DFT results

RhV3Ti2 (R-3m) was studied in SevenNet-0 (machine-learned potential), where its incompressibility equals 159 GPa.